Computed values

Within r²SCAN+rVV10, the (101) surface plane of ZrGeSb [I4/mmm] is found to have an E_surf of 1.34 J m⁻².
Within r²SCAN+rVV10, the (001) surface plane of Pb2CrO5 [C2/m] (no spin) is found to have an E_surf of 0.46 J m⁻².
The (100) surface plane of Ba2Pd2In [C2/c] was studied in r²SCAN, where its E_surf equals 0.52 J m⁻².
Within PBE, the (110) surface plane of fluorite-type LaH2 [Fm-3m] is found to have an E_surf of 0.83 J m⁻².
The (20-21) surface plane of AgCuO2 [P63/mmc] was studied in r²SCAN (remark: may be polar), where its E_surf equals 1.03 J m⁻².
Within r²SCAN+rVV10, the (20-1) surface plane of AuInCl6 [C2] is found to have an E_surf of 0.25 J m⁻².
Within r²SCAN, the (11-20) surface of AcPdGe [P-6m2] is found to have an E_surf of 1.11 J m⁻².
Within r²SCAN+rVV10, the (001) surface of Zr3N3Br2Cl [C2/m] is found to have an E_surf of 0.13 J m⁻².
The (001) surface of SrO2 [I4/mmm] was studied in r²SCAN+rVV10, where its E_surf equals 0.47 J m⁻².
The (0001) surface plane of Hf4OS [P63/mmc] was studied in r²SCAN, where its E_surf equals 0.99 J m⁻².
Within r²SCAN, the (331) surface plane of SrCaPd2 [Fm-3m] is found to have an E_surf of 0.76 J m⁻².
Within r²SCAN, the (110) surface plane of CsIr2Si2 [Fddd] is found to have an E_surf of 0.57 J m⁻².
The (100) surface of ZrNi4In [F-43m] was studied in r²SCAN, where its E_surf equals 2.12 J m⁻².
The (100) surface plane of L12 TiNi3 (no spin) was studied in PBE, where its E_surf equals 2.36 J m⁻².
The (0001) surface plane of Li2Ca3Rh7 [R-3m] was studied in r²SCAN, where its E_surf equals 1.15 J m⁻².
The (101) surface plane of PbMgI4 [P2/m] was studied in r²SCAN+rVV10, where its E_surf equals 0.20 J m⁻².